We ran r²SCAN on Ti at a substitutional site (Ti_Si) in Si (net charge 0 e) (remark: such values missed their lab check; one k-point can split like atoms by about 0.3 eV; the frozen core may make Si's shifts 10 to 20% too large) and found that its initial-state Si 2p core-level binding-energy shift relative to the perfect crystal, averaged over 4 atoms 2.5 Å from the defect center is -0.58 eV and its initial-state Si 2p core-level binding-energy shift relative to the perfect crystal, averaged over 11 atoms 3.9 Å from the defect center is 0.04 eV.
When the O–vacancy complex (O_C–Va_C) in 4H-SiC [P6_3mc] (4H stacking, Q = 0 e, at C positions with 4-fold (1.89 Å) and 4-fold (1.88–1.90 Å) Si coordination) is calculated with r²SCAN (remark: such values missed their lab check; the frozen core may make Si's shifts 10 to 20% too large), the initial-state Si 2p BE shift vs. pristine bulk (one atom, 1.3 Å from defect center) is -0.55 eV, the initial-state Si 2p BE shift vs. pristine bulk (one atom, 2.0 Å from defect center) is 1.02 eV, the initial-state Si 2p core-level binding-energy shift relative to the perfect crystal, averaged over 2 atoms 2.4 Å from the defect center is -0.44 eV, the initial-state Si 2p core-level binding-energy shift relative to the perfect crystal, averaged over 2 atoms 3.0 Å from the defect center is 1.02 eV and the initial-state Si 2p BE shift vs. pristine bulk (one atom, 3.5 Å from defect center) is -0.48 eV.